Calculated properties

1. HfSi₂N₄ [Pm, monoclinic]: optB86b-vdW (remark: doubtful: it includes the strain energy of another functional's geometry) E_f -1.2 eV per atom
2. AlGa5Se3S3, sheet: PBEsol E_f -0.6 eV per atom
3. zinc-blende AlAs [F-43m]: r2SCAN (remark: doubtful: it includes the strain energy of another functional's geometry) E_f -0.6 eV per atom; vs experiment: formation enthalpy = -0.6 eV/atom
4. Al4Ga8C3 [C2]: SevenNet-l3i5 (machine-learned potential) E_f 0.2 eV per atom
5. SnSi₄C₃Ge₂ [P3m1, trigonal]: PET-OMAD-S (machine-learned potential) E_f 0.3 eV per atom
6. Al₂InAsSb₂ [Cm, monoclinic]: r2SCAN E_f -0.3 eV per atom
7. HfZr3CN3 [I4mm]: RPBE (remark: doubtful: it includes the strain energy of another functional's geometry) E_f -1.6 eV per atom
8. GaAlSc₂O₆ [R3, rhombohedral]: PBEsol E_f -3.0 eV per atom
9. CrCS [Pmn21]: PBE (remark: doubtful: it includes the strain energy of another functional's geometry) E_f 0.3 eV per atom
10. Hf₆CN₅ [C2/m, monoclinic]: PBEsol E_f -1.8 eV per atom
11. Ga₂AlIn₃N₆ [Cm, monoclinic]: LDA (remark: doubtful: it includes the strain energy of another functional's geometry) E_f -0.6 eV per atom
12. SnGeSi₄O₁₂ [C2, monoclinic]: PBEsol E_f -2.4 eV per atom
13. FeScCl₆ [R3, rhombohedral], 2D form, thickness 1 layer: LDA E_f -1.6 eV per atom
14. Cu2Ag3Al [P2/m]: LDA (remark: doubtful: it includes the strain energy of another functional's geometry) E_f 0.0 eV per atom
15. PdTaNbS6 [Cm], sheet, 1 layer: SevenNet-l3i5 (machine-learned potential) (remark: doubtful: it includes the strain energy of another functional's geometry) E_f -0.8 eV per atom
16. MnZrSr₂O₆ [P4/mmm, tetragonal]: PBEsol (remark: not the ground state; doubtful: it includes the strain energy of another functional's geometry) E_f -2.9 eV per atom
17. magnesium oxide: PBE (remark: doubtful: it includes the strain energy of another functional's geometry) E_f -2.7 eV per atom; vs experiment: formation enthalpy = -601.2 kJ/mol (periclase, 298 K)
18. InGaTe2 [P2/m]: TPSS (remark: doubtful: it includes the strain energy of another functional's geometry) E_f -0.2 eV per atom
19. MoW₂ReTe₈ [Pm, monoclinic]: r2SCAN+rVV10 (remark: doubtful: it includes the strain energy of another functional's geometry) E_f -0.1 eV per atom
20. AgSbBr₄ [P2/m, monoclinic], 2D form, thickness 1 layer: PBE+D3(BJ) E_f -0.6 eV per atom
21. VZr₃N₄ [Cmmm, orthorhombic]: PBE (remark: doubtful: it includes the strain energy of another functional's geometry) E_f -1.5 eV per atom
22. SnSiGe₂ [C2/m, monoclinic]: SCAN (remark: doubtful: it includes the strain energy of another functional's geometry) E_f 0.1 eV per atom
23. VIr3 [I4/mmm]: PBE+rVV10L (remark: doubtful: it includes the strain energy of another functional's geometry) E_f -0.4 eV per atom
24. MoCrAs₂I₂, 2D form: LDA (remark: doubtful: the cells may differ in a second way, such as a distortion that only some of them made, so their differences needn't come from the stated change) E_f -0.1 eV per atom